Calculated properties

Formula & Symmetry & System & Method & Remark & Result \\
\hline
Os & P63/mmc & Cr on Os's site at the I2 stacking fault on (0001) & RPBE on r²SCAN geometries & not checked against measurements; the guest's magnetic state differs between sites; this method finds another magnetic state & E$_{seg}$ at the site nearest the fault plane, negative for binding 0.085 eV \\
slab of Pca2_1 Hf$_{0.5}$Zr$_{0.5}$O$_{2}$(111) in contact on both sides with the (111) surface of short-circuited rhodium electrodes & - & 6 cation planes thick, ordered alloy, fcc Rh strained to fit the film, abrupt single-domain model, polarization counted from cubic fluorite, with 1 O added for each outermost cation at its top interface, at the bottom electrode & r²SCAN+rVV10 & this method missed its lab check; includes any change in the interface's bonding & change in electron barrier height on polarisation reversal (pointing away from the electrode minus towards it) 0.01 eV; effective screening length of the electrodes 0.001 Å \\
adsorbate-free Rh (111) facet & - & surface Rh atom (bonded to 9 Rh, and to C of the adsorbate; 0.1 Å above the adsorbate-free surface's top heavy atom) beside the adsorbed product of the step SiMe3* → SiMe2* + Me* (earlier: SiMe3(NMe2) dissociates at its bond to NMe2), at a coverage of 1.01/nm² & r²SCAN+rVV10 & the product may have lower forms & length of the shortest rhodium–rhodium bond 2.66 Å; longest Rh-Rh bond distance 2.77 Å; distance from surface Rh to the bonded C atom of the adsorbate 2.07 Å \\
MeSH adsorbed on Si(111), with one H on each top Si atom & - & undissociated, 0.87 molecules/nm² & ωB97M-V//r²SCAN+rVV10 & not checked against measurements & E$_{ads}$ (negative for stable adsorption) -0.24 eV \\
wurtzite Al$_{0.67}$Sc$_{0.33}$N alloyed with Zn and Si at 4.17% and 4.17% of the cation sites, respectively & - & fully relaxed, one Al$_{28}$Sc$_{16}$Si$_{2}$Zn$_{2}$N$_{48}$ SQS, lowest unconstrained polarization switching pathway found for 48 f.u. & r²SCAN+rVV10 & - & volume per cation at the transition state 23.28 Å³; axial ratio c/a of the saddle-point configuration 1.527; calculated bandgap energy (at the transition state) 3.1 eV \\
amorphous indium gallium oxide with an atomic In:Ga ratio of 1:5 & - & O atom (neighbours Ga at 1.88 Å (which has 5 O), Ga at 1.91 Å (5 O), Ga at 1.95 Å (5 O)), pristine structure from quench run 8, 1 eV line broadening, absolute energy scale set by the measured peak of ZnO & r²SCAN with a full core hole & not checked against measurements; a learned potential made the glass & peak absorption cross section at the oxygen K edge (1st peak out of 3) 0.98 Mb; O K-edge XAS peak cross-section (peak 2 of 3) 0.87 Mb; O K-edge NEXAFS cross section at the 3rd of 3 maxima 0.82 Mb \\
isolated neutral La–Re diatomic system & - & lowest-energy state found, ratio of the interatomic potential to the unscreened nuclear repulsion & scalar-relativistic r²SCAN & not checked against measurements & V(r)/[Z₁Z₂e²/(4πε₀r)] at a separation of 0.9 Å 0.00734; V(r)/[Z₁Z₂e²/(4πε₀r)] at a separation of 1 Å 0.00504 \\
3C-carborundum & - & native Si interstitial, 3C polytype, charge +3, spin 1/2, about C3v symmetry, nucleus: C with 4 Si at 1.87 to 1.91 Å, 4.73 Å from the atom with the most spin, mean of 3 alike & HSE06 hybrid DFT & the cell is far too small for this state & isotropic ¹³C hyperfine coupling constant 22.6 MHz; ¹³C anisotropic hyperfine parameter b (A∥ = a + 2b) 0.04 MHz; spin density integrated over the atom's Voronoi cell 0.004 electrons; N$_{s}$↑ − N$_{s}$↓ in the atom's PAW sphere 0.003 electrons \\
amorphous In-Ga-Zn-O (In:Ga:Zn = 1:3:2) & - & O atom (bonded to 1 In, 1 Ga and 1 Zn; 3.64 Å from the defect) at an O vacancy (charge +2; the missing O was bonded to 2 In and 1 Ga; nearest metals In at 2.2 Å, Ga at 2.8 Å, In at 3.0 Å, Zn at 3.2 Å and Ga at 3.3 Å) & HSE06 on r²SCAN geometries & such values missed their lab check; a learned potential made the glass & ¹⁷O C_Q 4.62 MHz \\
bare Ge(100), with buckled dimers (p(2×2)) & - & Cl atom (bonded to Ge of the surface) of reacted SiH3Cl (split into SiH3 (on Ge) and Cl (on Ge)), coverage 0.78 per nm² & r²SCAN on r²SCAN+rVV10 geometries & other products may be lower & ground-state Bader charge of Cl -0.57 e; Q$_{Bader}$ of Cl (final state, incl. core-hole charge) 0.07 e; Bader electrons gained by the adsorbate upon core-hole creation (overestimates the charge transfer) 0.29 \\
Si-doped GaAlAs$_{2}$ (P-4m2, 3.12% of Al sites substituted, 3.4×10²⁰ cm⁻³) & - & ordered alloy supercell, periodic charge-neutral doping, pristine r2SCAN lattice constants, SOC not included & LAK on r²SCAN geometries & not checked against measurements & ratio of free-electron concentration to dopant concentration 1 \\
a free-standing (100) film of 6 cation layers cut from non-polar orthorhombic (Pbcn) Hf0.5Zr0.5O2 & - & indexed on a 4.9 × 5.7 × 5.2 Å cell, Hf and Zr in alternate planes, with 1 × (O replaced by 2 F) on each face per 30 Å² cell & r²SCAN+rVV10 & not checked against measurements & interlayer spacing between cation layers 1 and 2 (numbered from the surface, averaged over both faces) 2.472 Å; interlayer spacing between cation layers 2 and 3 (numbered from the surface, averaged over both faces) 2.479 Å; interlayer spacing between cation layers 3 and 4 (numbered from the surface, averaged over both faces) 2.470 Å \\
gas-phase reaction Hf(MeCp)2(CH3)2 + Si(NH2)4 → Hf(MeCp)(CH3)2(NH2) + Si(NH2)3(cyclo[C(CH3)CHCHCHCH]) & - & second reactant: a molecular model of an amino group; surface modeled: silicon nitride & ωB97M-V//ωB97X-D3(BJ) & another of the model's groups binds in the highest saddle, which may lie too low & quantum tunnelling correction factor at 100 °C from the Eckart model for the highest transition state 1; quantum tunnelling correction factor at 200 °C from the Eckart model for the highest transition state 1; quantum tunnelling correction factor at 300 °C from the Eckart model for the highest transition state 1; quantum tunnelling correction factor at 400 °C from the Eckart model for the highest transition state 1 \\
the aqueous cleavage of the Ge-Si bond of GeH2F-SiH3 (a cluster model of SiGe) by F⁻ & - & 3 further explicit waters, etchant at 1 mol/L, an alternative to the lowest path found, associative path & ωB97M-V/SMD//B3LYP-D4 & this method missed its lab check; rough, as a constrained structure stands in for a saddle; ωB97M-V's barriers for Ge and SiGe are far above those from measured etch rates & effective activation Gibbs energy at 25 °C (maximum rise above the lowest preceding minimum, reactants included) 145.0 kJ/mol \\
Ni(CH$_{2}$CHCH$_{2}$)$_{2}$ adsorbate on the Al/Ni-terminated NiAl(110) slab with a pre-existing Ni adlayer of 22.4 atoms nm⁻² & - & supercell area of 0.94 nm² & r²SCAN+rVV10//rev-vdW-DF2 & the same calculation in rev-vdW-DF2 missed its lab check on clean surfaces; the surface itself rearranges; may include the slab's own magnetism; the layer rearranges into a higher form than its reference, and a lower one may exist; an adsorbed state may be short-lived; it binds differently on the clean surface & ΔE$_{ads}$ relative to the clean surface (positive = weaker adsorption) -2.49 eV \\
monoclinic hafnium dioxide & P2$_{1}$/c, #14 & W interstitial defect, net spin moment: 0 μB for charge +2, 1 μB for charge +1 & HSE06 hybrid DFT & other motions may carry the capture; the host also self-traps holes; such barriers missed their lab check, and real ones can be far lower & Marcus-theory energy barrier to hole capture, initial charge +1 1.21 eV \\
Al(CH$_{3}$)$_{2}$ adsorbed on an aluminum-terminated Al$_{3}$Ta(110) slab precovered with 17.2 fluorine atoms per nm² & - & supercell area of 1.4 nm² & RPBE//rev-vdW-DF2 & the same calculation in rev-vdW-DF2 missed its lab check on clean surfaces; the surface itself rearranges; the layer rearranges into a lower form than its reference; may include a further rebuilding of the surface; the layer is metastable; it binds differently on the clean surface & ΔE$_{ads}$ relative to the clean surface (positive = weaker adsorption) -0.58 eV \\
bare β-Mo2N(001) & - & ordered monolayer of the phosphonic acid C4H11O3P (R-PO(OH)2 → RPO3H* + ½ H2, R = butyl), 3.69 molecules per nm², 2 per cell & rev-vdW-DF2 & this kind of calculation missed its lab check; r2SCAN+rVV10's magnetism here may be an artefact; protons moved, so the layer isn't quite the equation's product & adlayer thickness from the outermost atom of the uncoated surface to that of the adsorbates, disregarding hydrogen 5.9 Å \\
cubic ruthenium monosilicide (RuSi) & Pm$\bar{3}$m, #221 & fully relaxed (110)[001] shear deformation & r2SCAN meta-GGA & this method missed its lab check; in r2SCAN an instability sets in before the peak & ideal shear strength (ISS) taken as the first peak in true stress 17.1 GPa; theoretical shear strength normalised by the shear modulus 0.227 \\
amorphous InGaZnO4 with 6.9 OH per nm² & - & band of the O-H stretch of OH bonded to two Zn (one mode per cell) at the reacting site before the step O-H* + Si(OEt)4 → O-Si(OEt)3* + EtOH, 1.2 nm² cell & r²SCAN+rVV10 & one small patch, and a learned potential made the glass & average length of the stretching bonds 0.961 Å; bond-parallel Cartesian force constant k$_{∥}$ between the two bonded atoms 50.0 eV/Å² \\
gaseous ScCl3(AsH3) & - & name: (arsine)trichloroscandium & binary-encounter-Bethe (BEB) theory on G0W0 levels//ωB97X-D3(BJ) & not checked against measurements & peak electron-impact total ionization cross section (TICS) 19.0 Å²; E(σ$_{max}$) for electron-impact ionization 66 eV \\
a-Hf$_{2}$Si$_{2}$O$_{5}$N$_{2}$ & - & one N2 molecule, at the minimum-energy site of one simulation cell, centre 2.57 Å from the closest atom of the guest-free glass, closest contact N···O = 2.50 Å & rev-vdW-DF2 on r²SCAN+rVV10 geometries & not checked against measurements; a learned potential made the glass & energy of solution from the gas phase (negative if energetically favourable) 0.99 eV \\
adsorbate-free Pd (111) facet & - & C atom (bonded to H and 2 C, and to Pd of the surface) of intact adsorbed hexafluoroacetylacetone (enol), at a coverage of 0.95/nm² & PBEsol ΔSCF on r²SCAN+rVV10 geometries & its lab check passed, but had no case like this & C 1s core-level binding energy (CLBE, Fermi-level reference, aligned to one measured peak) 284.38 eV \\
amorphous gallium zinc oxide with an atomic Ga:Zn ratio of 1:5 & - & Zn atom (neighbours O at 1.90, 1.92 and 1.92 Å; nearest metal Zn at 3.12 Å; 2.57 Å from the defect) at an O vacancy (charge +2; the missing O was bonded to 1 Ga and 3 Zn; nearest metals Zn at 2.0 Å, Zn at 2.4 Å, Zn at 2.6 Å, Ga at 2.6 Å and Zn at 3.0 Å) & LAK ΔSCF on r²SCAN geometries & not checked against measurements; a learned potential made the glass; without the cell's charged background, about 0.2 eV higher per unit of positive charge & E$_{B}$(Zn 2p) − ⟨E$_{B}$(Zn 2p, defect-free film)⟩ 0.77 eV \\